Relaxed structures from a DFT study of these cases:
- interstitial He in CoAl (Pm-3m)
- a neutral Al vacancy in CoAl (Pm-3m)
- He trapped at a vacancy of Al in CoAl (Pm-3m)
- a neutral Co vacancy in CoAl (Pm-3m)
- He trapped at a vacancy of Co in CoAl (Pm-3m)
- He migration by the interstitial mechanism in CoAl (Pm-3m)

They can include metastable forms, forms that only their symmetry keeps from distorting, and reference structures, such as a clean host or a free molecule. Many lattices were held, and may come from another functional. Learned potentials proposed many of the starting structures, and made any amorphous part.

A supercell (54 Al, 54 Co and 1 He atoms), relaxed in r2SCAN:
109
Lattice="8.4637 0 8.4637 0 8.4637 8.4637 0 -8.4637 8.4637" pbc="T T T"
Co 0.024 0 2.819
Co 2.821 0.002 3.025
Al 1.394 -1.427 4.261
Al 1.394 1.427 4.261
Co 2.821 -2.825 5.651
Co 2.821 0 5.685
Co 5.646 0 5.651
Co 2.821 2.826 5.651
Al 1.413 -4.232 7.054
Al 1.411 -1.41 7.063
Al 4.231 -1.41 7.063
Al 1.411 1.411 7.063
Al 4.231 1.411 7.063
Al 1.413 4.233 7.054
Co -0.001 -2.822 8.463
Co 2.821 -2.824 8.465
Co 5.642 -2.821 8.462
Co 2.821 0 8.475
Co 5.645 0 8.465
Co -0.001 2.822 8.463
Co 2.821 2.825 8.466
Co 5.643 2.821 8.463
Al 1.313 -6.955 9.874
Al 1.412 -4.223 9.875
Al 4.229 -4.223 9.874
Al 1.41 -1.41 9.874
Al 4.231 -1.41 9.875
Al 7.044 -1.408 9.874
Al 1.41 1.41 9.874
Al 4.231 1.411 9.875
Al 7.044 1.409 9.874
Al 1.412 4.223 9.875
Al 4.23 4.223 9.874
Al 1.311 6.955 9.875
Co 2.821 -5.667 11.282
Co 5.661 -5.623 11.3
Co -0.001 -2.821 11.286
Co 2.821 -2.825 11.284
Co 5.642 -2.821 11.287
Co 8.443 -2.84 11.3
Co 2.821 0 11.274
Co 5.646 0 11.284
Co -0.001 2.822 11.286
Co 2.821 2.825 11.284
Co 5.642 2.822 11.287
Co 8.444 2.841 11.3
Co 5.662 5.623 11.3
Co 2.821 5.667 11.282
Al 4.248 -7.036 12.725
Al 1.413 -4.233 12.695
Al 4.229 -4.232 12.695
Al 7.053 -4.232 12.704
Al 1.411 -1.41 12.686
Al 4.231 -1.41 12.686
Al 7.053 -1.408 12.695
Al 1.411 1.411 12.686
Al 4.231 1.41 12.686
Al 7.054 1.408 12.695
Al 1.413 4.233 12.695
Al 4.229 4.233 12.695
Al 7.053 4.232 12.704
Al 4.248 7.037 12.725
Co 5.645 -5.639 14.112
Co 8.46 -5.639 14.101
Co 2.821 -2.825 14.098
Co 5.645 -2.824 14.101
Co 8.46 -2.824 14.113
Co 2.821 0 14.063
Co 5.647 0 14.098
Co 8.459 0 14.114
Co 2.821 2.826 14.098
Co 5.645 2.825 14.1
Co 8.46 2.825 14.113
Co 5.645 5.64 14.112
Co 8.46 5.64 14.101
Al 7.054 -7.056 15.518
Al 4.229 -4.231 15.518
Al 7.053 -4.232 15.509
Al 1.394 -1.427 15.488
Al 4.248 -1.427 15.488
Al 7.052 -1.407 15.518
Al 1.393 1.428 15.487
Al 4.248 1.428 15.487
Al 7.052 1.408 15.518
Al 4.229 4.231 15.518
Al 7.052 4.232 15.509
Al 7.054 7.056 15.518
Co 2.821 0.002 16.72
Co 8.444 -5.623 16.913
Co 2.821 -2.797 16.93
Co 5.662 -2.841 16.913
Co 0.024 0 16.93
Co 5.618 0 16.93
Co 8.46 0 16.929
Co 2.821 2.797 16.93
Co 5.662 2.841 16.913
Co 8.444 5.623 16.913
Al 7.053 -4.232 18.338
Al 4.33 -1.51 18.338
Al 7.061 -1.408 18.338
He 2.821 -0.005 18.336
Al 7.061 1.409 18.338
Al 4.329 1.509 18.338
Al 7.053 4.232 18.338
Co 5.618 0 19.746
Co 8.46 0 19.748
Al 7.052 -1.408 21.159
Al 7.052 1.408 21.158
Co 8.459 0 22.562

A supercell (53 Al, 54 Co and 1 He atoms), relaxed in r2SCAN:
108
Lattice="8.4637 0 8.4637 0 8.4637 8.4637 0 -8.4637 8.4637" pbc="T T T"
Al 1.41 -1.375 4.232
He 1.411 1.412 4.233
Co 0.001 -2.83 5.643
Co 2.843 -0.023 5.665
Al 1.411 -1.405 7.048
Al 1.412 1.41 7.016
Al 4.226 1.411 7.047
Al 1.412 4.225 7.047
Al 1.411 -4.233 7.053
Al 4.229 -1.408 7.05
Co 0.001 -5.643 8.457
Co 0.002 -2.822 8.465
Co 2.821 -2.821 8.465
Co 5.643 -2.822 8.464
Co 0.002 0.001 8.473
Co 2.822 0 8.473
Co 5.643 0.001 8.464
Co 0.002 2.82 8.472
Co 2.821 2.82 8.473
Co 5.643 2.82 8.464
Co 0.002 5.642 8.464
Co 2.821 5.643 8.464
Al 1.411 -7.053 9.913
Al 1.412 -4.238 9.882
Al 4.229 -4.236 9.879
Al 1.411 -1.41 9.876
Al 4.232 -1.41 9.876
Al 7.057 -1.408 9.878
Al 1.411 1.41 9.871
Al 4.232 1.411 9.876
Al 7.06 1.41 9.881
Al 1.411 4.231 9.876
Al 4.232 4.231 9.875
Al 1.411 7.059 9.882
Co 2.844 -5.622 11.264
Co 0.001 -2.813 11.286
Co 2.822 -2.814 11.286
Co 5.643 -2.821 11.287
Co 0.003 0.002 11.288
Co 2.82 0.002 11.288
Co 5.635 0 11.286
Co 8.442 -0.021 11.263
Co 0.003 2.818 11.288
Co 2.82 2.819 11.288
Co 5.635 2.821 11.286
Co 0.001 5.634 11.286
Co 2.821 5.634 11.286
Co 5.643 5.642 11.287
Al 4.196 -7.053 12.698
Al 1.412 -4.268 12.697
Al 4.226 -4.239 12.697
Al 7.055 -4.233 12.696
Al 1.411 -1.415 12.696
Al 4.232 -1.409 12.696
Al 7.061 -1.404 12.696
Al 1.412 1.41 12.696
Al 4.236 1.41 12.696
Al 7.09 1.41 12.697
Al 1.411 4.235 12.696
Al 4.232 4.231 12.696
Al 7.061 4.225 12.696
Al 4.226 7.06 12.696
Co 2.844 -5.62 14.13
Co 5.652 -5.643 14.107
Co 0.001 -2.814 14.106
Co 2.822 -2.813 14.107
Co 5.644 -2.822 14.106
Co 0.003 0.002 14.105
Co 2.82 0.002 14.105
Co 5.635 0 14.107
Co 8.444 -0.023 14.13
Co 0.003 2.819 14.105
Co 2.82 2.819 14.105
Co 5.636 2.821 14.106
Co 8.444 2.843 14.13
Co 2.821 5.634 14.106
Co 5.643 5.642 14.106
Al 7.055 -7.054 15.517
Al 4.229 -4.235 15.514
Al 7.055 -4.233 15.517
Al 1.411 -1.41 15.517
Al 4.232 -1.41 15.517
Al 7.057 -1.407 15.514
Al 1.411 1.41 15.521
Al 4.232 1.411 15.517
Al 7.061 1.41 15.511
Al 4.232 4.231 15.517
Al 7.057 4.228 15.514
Al 7.055 7.054 15.517
Co 5.644 -2.821 16.928
Co 0.001 0 16.919
Co 2.822 0.001 16.92
Co 5.643 0.001 16.928
Co 2.821 2.82 16.92
Co 5.643 2.82 16.928
Al 7.057 -4.236 18.343
Al 4.229 -1.408 18.342
Al 7.055 -1.41 18.34
Al 4.226 1.411 18.346
Al 7.055 1.41 18.34
Al 7.054 4.231 18.34
Co 8.444 -5.62 19.727
Co 2.843 -0.023 19.727
Co 5.651 0.001 19.75
Co 5.651 2.82 19.75
Al 7.055 -1.41 21.16
Al 7.05 1.411 21.16
Co 5.651 0 22.57

A supercell (54 Al, 53 Co and 1 He atoms), relaxed in r2SCAN:
108
Lattice="8.4637 0 8.4637 0 8.4637 8.4637 0 -8.4637 8.4637" pbc="T T T"
Co 0 -2.816 2.816
Co 2.816 0.001 2.816
Co 0.001 2.817 2.817
Co -0.001 0.002 2.878
Al 1.409 -1.408 4.234
Al 1.409 1.409 4.235
Co 0 -5.646 5.647
Co 0 -2.821 5.642
Co 2.82 -2.82 5.644
Co 2.821 0.001 5.642
Co 5.648 0.001 5.648
Co 0 2.822 5.642
Co 2.821 2.821 5.644
Co 0 5.647 5.647
Co 0 0 5.663
Al 1.409 -4.229 7.054
Al 1.408 -1.407 7.056
Al 4.229 -1.408 7.054
Al 1.408 1.408 7.056
Al 4.229 1.409 7.055
Al 1.409 4.229 7.054
He 0 -8.463 8.462
Co -0.001 -5.584 8.463
Co 2.817 -5.647 8.464
Co 0 -2.8 8.464
Co 2.822 -2.822 8.464
Co 5.648 -2.815 8.464
Co 0 0 8.464
Co 2.8 0 8.464
Co 5.587 0 8.463
Co 0 2.8 8.464
Co 2.822 2.822 8.464
Co 5.648 2.816 8.464
Co 0.001 5.585 8.464
Co 2.816 5.648 8.464
Al 1.392 -7.071 9.856
Al 1.409 -4.229 9.873
Al 4.232 -4.231 9.872
Al 1.408 -1.407 9.871
Al 4.229 -1.408 9.873
Al 7.072 -1.392 9.857
Al 1.408 1.408 9.871
Al 4.229 1.409 9.873
Al 7.072 1.395 9.857
Al 1.409 4.228 9.873
Al 4.232 4.232 9.872
Al 1.393 7.072 9.857
Co 2.821 -5.643 11.284
Co 0 -2.821 11.285
Co 2.821 -2.82 11.284
Co 5.644 -2.82 11.284
Co 0 0 11.264
Co 2.822 0 11.285
Co 5.648 0 11.28
Co 0 2.822 11.285
Co 2.821 2.82 11.284
Co 5.644 2.82 11.284
Co 2.82 5.644 11.284
Al 4.232 -7.056 12.695
Al 1.408 -4.232 12.696
Al 4.232 -4.231 12.695
Al 7.056 -4.231 12.695
Al 1.409 -1.409 12.692
Al 4.232 -1.408 12.696
Al 7.055 -1.408 12.698
Al 1.409 1.409 12.693
Al 4.232 1.408 12.696
Al 7.055 1.41 12.699
Al 1.408 4.232 12.695
Al 4.232 4.232 12.695
Al 7.056 4.232 12.696
Al 4.232 7.056 12.695
Co 0.001 0 14.048
Co 5.643 -5.643 14.107
Co 2.821 -2.82 14.107
Co 5.644 -2.82 14.107
Co 2.816 0.001 14.111
Co 5.642 0 14.106
Co 2.821 2.821 14.107
Co 5.644 2.821 14.108
Co 5.643 5.644 14.107
Al 7.071 -7.069 15.533
Al 4.232 -4.231 15.519
Al 7.055 -4.228 15.518
Al 1.393 -1.393 15.534
Al 4.236 -1.409 15.518
Al 7.056 -1.407 15.52
Al 1.393 1.395 15.533
Al 4.236 1.409 15.518
Al 7.056 1.408 15.52
Al 4.232 4.232 15.519
Al 7.056 4.229 15.518
Al 7.072 7.071 15.533
Co 5.642 -2.822 16.928
Co 2.879 -0.001 16.927
Co 5.664 0 16.927
Co 5.642 2.822 16.927
Al 7.055 -4.229 18.337
Al 4.236 -1.408 18.337
Al 7.057 -1.407 18.335
Al 4.235 1.409 18.337
Al 7.057 1.408 18.335
Al 7.055 4.229 18.337
Co 5.644 -2.82 19.748
Co 5.642 0 19.749
Co 5.644 2.82 19.747
Al 7.055 -1.408 21.157
Al 7.055 1.409 21.156
